Simulation summary

When a neutral vacant Mn site (VMn) (9-fold site) in rhombohedral Mn₁₂Ge₅ (space group R32) (34-atom cell, Mn-rich) is calculated with r2SCAN, the formation energy is 0.35 eV. We ran r2SCAN on a S-on-As substitution (SAs) in tetragonal Ga₃CuAs₂Te₂ (space group P-4m2) (1 in 8) (remark: doubtful) and found that its ΔE_sub is 0.49 eV.